Computed values

* tetragonal perovskite strontium hafnate: PBEsol mass per unit volume 7.763 g/cm^3, mean nearest-neighbour (NN) spacing 2.170 Å, lattice parameter a 5.708 Å, c lattice constant 8.250 Å, shortest interatomic distance involving Hf 2.063 Å [lab value: SrHfO3 (orthorhombic perovskite, Pnma): density 7.6 g/cm³]
* Al2Zr2O7 in C2/m: r²SCAN (remark: doubtful) E<sub>f</sub> -3.4 eV/atom